Calculated properties

formula	system	functional	remark	spin-spin contribution to the zero-field splitting D [MHz]	magnitude of the transverse zero-field splitting from dipolar spin-spin coupling alone [MHz]
4H-SiC	Mg on the Si site complexed with vanadium on the Si site, 4H structure, defect charge +1, electron spin 1, one hexagonal and one quasicubic Si lattice site, nearly Cs-symmetric	PBEsol on HSE06 geometries	such values missed their lab check; not corrected for spin contamination; values under 150 MHz may be the supercell's	1063	124
cubic diamond (C)	substitutional Mg complexed with substitutional N, charge q = +1, electron spin 1, symmetry ≈ C_3v	r2SCAN on HSE06 geometries	such values missed their lab check; not corrected for spin contamination	2122	0.00
m-ZrO$_{2}$	N on the O site complexed with N on the O site, charge +2, spin 1, on the O site with 3 Zr at a mean 2.09 Å and the O site with 3 Zr at a mean 2.09 Å, about C1 symmetry	r2SCAN on HSE06 geometries	such values missed their lab check; the ground state is unsure; not corrected for spin contamination; values under 150 MHz may be the supercell's	17627	71
sinoite (Si$_{2}$N$_{2}$O)	Al on the Si site complexed with a N antisite on the O site, q = 0, S = 1, approximate C1 symmetry	HSE06	such values missed their lab check; not corrected for spin contamination	43645	183